Sn₂GeSiO₈ (I4̄) by MACE-MPA-0 (machine-learned potential) → single-crystal elastic constant C44 27.33 GPa, Hill-averaged Poisson ratio 0.382, polycrystalline longitudinal elastic wave velocity v_l 6.431 km/s, shear sound speed (polycrystalline) 2.807 km/s, Debye temperature from elastic constants 432.1 K